1. MoNi$_4$P in No. 129: r2SCAN V/N 11.7 A^3/atom